Simulation summary

Formula	Symmetry	Case	Method	Remark	Result
Sc2Al3SiGe	P1	-	LDA	-	average DOS within approximately ±0.4 eV of the Fermi level 0.311 states/eV per atom
C4N5S3	P-1, triclinic	at a pressure of 1.5 GPa	rVV10	-	average DOS within approximately ±0.4 eV of the Fermi level 0.170 states/eV per atom
HfScIr2	P4_2/mmc, tetragonal	+1.2% uniaxial deformation along [100]	vdW-DF3-opt2	doubtful: the cells may differ in a second way, such as a distortion that only some of them made, so their differences needn't come from the stated change	average DOS within approximately ±0.4 eV of the Fermi level 0.598 states/eV per atom
Co9AgSn2	P-3m1, trigonal	-	r2SCAN	-	average DOS within approximately ±0.4 eV of the Fermi level 0.813 states/eV per atom; spin polarization near the Fermi level -62.07 %; maximum spin magnetic moment on a single atom 2.119 Bohr magnetons
Fe2Pt2Ni7	C2/m, monoclinic	-	PBEsol	-	average DOS within approximately ±0.4 eV of the Fermi level 1.221 states/eV per atom; spin polarization near the Fermi level -44.25 %; maximum spin magnetic moment on a single atom 2.694 Bohr magnetons
Sn2S2SeTe	P2_1/m, monoclinic	-	AM05	-	average DOS within approximately ±0.4 eV of the Fermi level 0.182 states/eV per atom
Zr4NiGa	P4/mcc, tetragonal	at a pressure of 3 GPa	PBEsol	-	average DOS within approximately ±0.4 eV of the Fermi level 1.193 states/eV per atom
TaW4TiN6	P-6m2	-	r2SCAN	-	average DOS within approximately ±0.4 eV of the Fermi level 0.401 states/eV per atom